Simulation summary

Ti$_{2}$Al$_{3}$ [P4/m], (110) facet, 13.3 Å film; PET-OMat-S (machine-learned potential); surface formation energy 2.11 J/m2
La$_{5}$Sn$_{3}$O [P6$_{3}$/mcm], P-for-O substitution (P$_{\mathrm{O}}$), 1 in 4; MACE-MPA-0 (machine-learned potential); substitution energy 2.63 eV
BaSrTe2 [R-3m]; GGA-PBEsol; conduction-band effective mass 0.34 m0
Pt2CuZn [R-3m], (11-20) surface, 8.3 Å film; LDA; work function Φ 5.12 eV
ordered Ga$_{0.2}$Al$_{0.8}$N [Cm], neutral N-on-Al antisite defect (N$_{\mathrm{Al}}$) (site 1 of 4), 50-atom cell, from the pure elements; GGA-PBEsol (remark: doubtful); formation energy E$_{f}$ 9.46 eV
CaZnF$_{5}$ [C2/c], Al-for-Zn substitution (Al$_{\mathrm{Zn}}$), 1 in 4; GGA-PBEsol; mean density of states in a window of roughly ±0.4 eV centred on E$_{F}$ 0.725 states/eV per atom
Sn8Si7C [P1], neutral Si vacancy (site 3 of 7), 32-atom cell, from the pure elements; vdW-DF3-opt1 (remark: doubtful: it includes the strain energy of another functional's geometry); formation energy E$_{f}$ -0.12 eV
Cu4 F4 O1 S1 Se2 Sr4 [I4mm, no. 107]; r2SCAN+D4 (remark: doubtful: it includes the strain energy of another functional's geometry); enthalpy of mixing ΔH$_{mix}$ from the P4mm end members Sr$_{2}$Cu$_{2}$SSeF$_{2}$ and Sr$_{2}$Cu$_{2}$OSeF$_{2}$ 3.126 meV/atom
rock-salt tin selenide, Cr-for-Sn substitution (Cr$_{\mathrm{Sn}}$), 1 in 16; r²SCAN; calculated HOMO-LUMO gap 0.000 eV
RuCoCu2Al6 [P3m1]; r²SCAN; a 4.097 Å; c-axis length 9.978 Å; density 5.141 g/cm3; mean nearest-neighbor separation 2.435 Å; shortest interatomic contact 2.407 Å
VHf2TaC4 [R-3m], (11-20) surface, 7.9 Å film; GGA-PBEsol; surface formation energy 3.51 J/m2
Ti$_{4}$SiC$_{2}$S [P$\bar{6}$m2]; PET-OMAD-S (machine-learned potential); incompressibility 172 GPa